Simulation summary

Task: estimate the ωB97M-V/SMD//B3LYP-D4 result for the aqueous cleavage of the Si-C bond of Si(OH)3-CH3 (a cluster model of a low-k organosilicate) by OH⁻ (3 further explicit waters, etchant at 1 mol/L, associative path) (remark: this method missed its lab check; the change with temperature is unreliable).
Answer: Gibbs free energy of activation ΔG‡ at 80 °C for the greatest climb from the reactants or any previously reached minimum 134.5 kJ/mol and log10 of the per-bond transition state theory rate in s⁻¹ at 80 °C in 1 M etchant -7.0

Q: What does ωB97M-V/SMD//B3LYP-D4 give for aqueous acid attack by H3O⁺ on cluster-modeled low-k organosilicate (Si(OSiH3)(CH3)2-OSiH3) with hydrolytic Si-O bond rupture (3 added explicit waters, c(etchant) = 1 mol/L, along the associative path) (remark: this method missed its lab check; the change with temperature is unreliable; probably too high, as the hydronium must stay beside the bond)?
A: The Gibbs free energy of activation ΔG‡ at 80 °C for the greatest climb from the reactants or any previously reached minimum is 97.2 kJ/mol, the log10 of the per-bond transition state theory rate in s⁻¹ at 80 °C in 1 M etchant is -1.5, the Gibbs free energy of activation ΔG‡ at 160 °C for the greatest climb from the reactants or any previously reached minimum is 111.3 kJ/mol and the log10 of the per-bond transition state theory rate in s⁻¹ at 160 °C in 1 M etchant is -0.5.

Task: estimate the ωB97M-V/SMD//B3LYP-D4 result for the reaction of SiF3–OSiH3 (model compound for SiO2) with H3PO4 and the H3O⁺ ion that cleaves the Si–O linkage in water (extra explicit H2O: 3, etchant: 1 mol/L, preassociated, mechanism: associative) (remark: this method missed its lab check; the change with temperature is unreliable; rough, as its top isn't a saddle).
Answer: Gibbs free energy of activation ΔG‡ at 80 °C for the greatest climb from the reactants or any previously reached minimum 61.5 kJ/mol, log10 of the Eyring rate constant per bond (s⁻¹) at 80 °C and 1 M preassociated etchant 3.8, Gibbs free energy of activation ΔG‡ at 160 °C for the greatest climb from the reactants or any previously reached minimum 76.2 kJ/mol and log10 of the Eyring rate constant per bond (s⁻¹) at 160 °C and 1 M preassociated etchant 3.8

Q: What does ωB97M-V/SMD//B3LYP-D4 give for the aqueous cleavage of the Si-H bond of SiH(SiH3)2-H (a cluster model of silicon) by F⁻ (3 further explicit waters, etchant at 1 mol/L, associative path) (remark: this method missed its lab check; the change with temperature is unreliable)?
A: The Gibbs free energy of activation ΔG‡ at 80 °C for the greatest climb from the reactants or any previously reached minimum is 127.2 kJ/mol and the log10 of the per-bond transition state theory rate in s⁻¹ at 80 °C in 1 M etchant is -5.9.

Q: What does ωB97M-V/SMD//B3LYP-D4 give for Si–Si bond cleavage by water in the presence of aqueous ethylenediamine in the Si model cluster Si(SiH3)F2-SiH3 (3 added explicit waters, c(etchant) = 1 mol/L, along the associative path) (remark: this method missed its lab check; the change with temperature is unreliable)?
A: The Gibbs free energy of activation ΔG‡ at 80 °C for the greatest climb from the reactants or any previously reached minimum is 43.0 kJ/mol and the log10 of the per-bond transition state theory rate in s⁻¹ at 80 °C in 1 M etchant is 6.5.

Q: What does ωB97M-V/SMD//B3LYP-D4 give for the aqueous cleavage of the Si-O bond of Si(OPO(OH)2)(OSiH3)2-OSiH3 (a cluster model of SiO2) by HF (3 added explicit waters, c(etchant) = 1 mol/L, along the associative path) (remark: this method missed its lab check; the change with temperature is unreliable)?
A: The Gibbs free energy of activation ΔG‡ at 80 °C for the greatest climb from the reactants or any previously reached minimum is 43.6 kJ/mol and the log10 of the per-bond transition state theory rate in s⁻¹ at 80 °C in 1 M etchant is 6.4.

Q: What does ωB97M-V/SMD//B3LYP-D4 give for the aqueous cleavage of the Ge-Cl bond of Ge(OH)3-Cl by HF2⁻ (3 further explicit waters, etchant at 1 mol/L, associative path) (remark: this method missed its lab check; the change with temperature is unreliable)?
A: The Gibbs free energy of activation ΔG‡ at 80 °C for the greatest climb from the reactants or any previously reached minimum is 26.6 kJ/mol and the log10 of the per-bond transition state theory rate in s⁻¹ at 80 °C in 1 M etchant is 8.9.

Task: estimate the ωB97M-V/SMD//B3LYP-D4 result for the SiH(OH)2-NHSiH3 + H3O⁺ acid hydrolysis reaction in water (Si–N cleavage, silicon nitride cluster model) (3 added explicit waters, c(etchant) = 1 mol/L, along the associative path) (remark: this method missed its lab check; the change with temperature is unreliable; the vibrations don't confirm a saddle; ωB97M-V's Si-N barriers are far below those from measured etch rates).
Answer: Gibbs free energy of activation ΔG‡ at 80 °C for the greatest climb from the reactants or any previously reached minimum 48.8 kJ/mol, log10 of the per-bond transition state theory rate in s⁻¹ at 80 °C in 1 M etchant 5.6, Gibbs free energy of activation ΔG‡ at 160 °C for the greatest climb from the reactants or any previously reached minimum 64.1 kJ/mol and log10 of the per-bond transition state theory rate in s⁻¹ at 160 °C in 1 M etchant 5.2

Q: What does ωB97M-V/SMD//B3LYP-D4 give for the aqueous oxidation of the Si-C bond of Si(OSiH3)3-CH3 (a cluster model of a low-k organosilicate) by H2O2 (3 further explicit waters, etchant at 1 mol/L, multistep oxidation) (remark: this method missed its lab check; the change with temperature is unreliable; probably too high, as this functional overestimates saddles with a long O-O bond)?
A: The Gibbs free energy of activation ΔG‡ at 80 °C for the greatest climb from the reactants or any previously reached minimum is 189.1 kJ/mol and the log10 of the per-bond transition state theory rate in s⁻¹ at 80 °C in 1 M etchant is -15.1.

Q: What does ωB97M-V/SMD//B3LYP-D4 give for silicon–chlorine bond scission in SiCl(OH)2-Cl on reaction with HF2⁻ under aqueous conditions (3 added explicit waters, c(etchant) = 1 mol/L, along the associative path) (remark: this method missed its lab check; the change with temperature is unreliable)?
A: The Gibbs free energy of activation ΔG‡ at 80 °C for the greatest climb from the reactants or any previously reached minimum is 42.3 kJ/mol and the log10 of the per-bond transition state theory rate in s⁻¹ at 80 °C in 1 M etchant is 6.6.

Q: What does ωB97M-V/SMD//B3LYP-D4 give for the hydrolysis of the Si-Si bond in Si(OH)F2-SiH3 (a cluster model of silicon) in aqueous solution (3 additional explicit water molecules, pure water, associative mechanism) (remark: this method missed its lab check; the change with temperature is unreliable)?
A: The Gibbs free energy of activation ΔG‡ at 80 °C for the greatest climb from the reactants or any previously reached minimum is 102.5 kJ/mol, the log10 of the pseudo-first-order Eyring rate constant per bond in s⁻¹ at 80 °C in pure water is -2.3, the Gibbs free energy of activation ΔG‡ at 160 °C for the greatest climb from the reactants or any previously reached minimum is 116.2 kJ/mol and the log10 of the pseudo-first-order Eyring rate constant per bond in s⁻¹ at 160 °C in pure water is -1.1.

Q: What does ωB97M-V/SMD//B3LYP-D4 give for HCl-mediated Si–O bond scission in the SiO2 model cluster Si(OH)F2-OSiH3 in water (extra explicit H2O: 3, etchant: 1 mol/L, preassociated, mechanism: associative) (remark: this method missed its lab check; the change with temperature is unreliable)?
A: The Gibbs free energy of activation ΔG‡ at 80 °C for the greatest climb from the reactants or any previously reached minimum is 90.6 kJ/mol and the log10 of the Eyring rate constant per bond (s⁻¹) at 80 °C and 1 M preassociated etchant is -0.5.